Computed values

[DFT-r2SCAN] tetragonal Cu4ScS4 (I-42m, #121): PDOS(EF) of copper 3d orbitals per eV per atom of Cu = 0.68, PDOS(EF) of scandium 3d orbitals per eV per atom of Sc = 0.38, PDOS(EF) of sulfur 3p orbitals per eV per atom of S = 0.61
[DFT-r2SCAN] orthorhombic Ca5Pd6Sn (Immm, #71): mean Ca Bader volume = 13.3 Å3, mean Pd Bader volume = 27.0 Å3, mean Sn Bader volume = 20.4 Å3
[DFT-r2SCAN] NaCl-type ytterbium monosulfide: ratio of bulk modulus to shear modulus = 1.22, longitudinal sound velocity = 4.23 km/s, S-wave velocity VS = 2.64 km/s, Debye sound velocity vD = 2.91 km/s, Debye temperature = 312 K, κ_min = 0.69 W m-1 K-1
[DFT-r2SCAN] tetragonal Ag2InF6 (P42/mnm, #136): net spin moment = 0.11 μB/atom
[r2SCAN+rVV10] monoclinic C16H13FN2O6 (P21, #4): hole eff. mass (3° from a) = 27 m_e
[DFT-r2SCAN] trigonal Ba3CdNb2O9 (barium cadmium niobate) (P-3m1, #164): m*_DOS (electrons) = 1.6 m_e, Nc at 300 K = 5.3e+19 per cm³, E_CB2 − E_CB1 = 0.12 eV, mh = 1.4 m_e, m*_DOS,h = 6.3 m_e, effective density of states in the valence band at 300 K = 3.9e+20 per cm³
[r2SCAN+rVV10] tetragonal Ca2Zr2BiSb (P4mm, #99): electronic density of states at the Fermi level N(EF) = 0.27 per eV per atom
[DFT-r2SCAN] cubic Cs2ZnFe(CN)6 (Fm-3m, #225): energy above hull (E_hull) = 11 meV per atom, atomisation energy per atom = 5.34 eV/atom, density = 3.25 g cm⁻³
[DFT-r2SCAN] cubic LiEu2(CN2)Br3 (Fd-3m, #227): electron occupation of the 5d subshell per europium atom = 0.9, mean energy of the filled europium 5d states measured from the valence band edge = -5.71 eV, electron occupation of the 4f subshell per europium atom = 7.0, mean energy of the filled europium 4f states measured from the valence band edge = -0.10 eV, electron occupation of the 2p subshell per carbon atom = 1.9, mean energy of the filled carbon 2p states measured from the valence band edge = -7.66 eV
[DFT-r2SCAN] rhombohedral CaLaAsS (R3m, #160): band gap Eg neglecting spin-orbit coupling (r2SCAN) = 0.93 eV
[DFT-r2SCAN] orthorhombic Ag6SnSb (Pmm2, #25): cell volume per atom = 19.1 Å³/atom
[r2SCAN+rVV10] triclinic C12H16N2O (P-1, #2): average Bader charge of C = 0.15 e, average Bader charge of H = 0.07 e, average Bader charge of O = -1.23 e, average Bader charge of N = -0.87 e